Calculated properties

rev-vdW-DF2 gives ZrCpCl3 adsorbed on Al-terminated D023-ZrAl3(110) a minimum adsorbate–surface Zr–Al distance of 3.10 angstrom, a nearest-neighbor distance from adsorbate Zr to surface Zr of 3.35 angstrom, a minimum adsorbate–surface Cl–Al distance of 2.27 angstrom, a longest Zr-C bond length in the adsorbate of 2.60 angstrom, a length of the longest C-C bond within the adsorbed species of 1.43 angstrom and a longest Zr-Cl bond length in the adsorbate of 2.71 angstrom.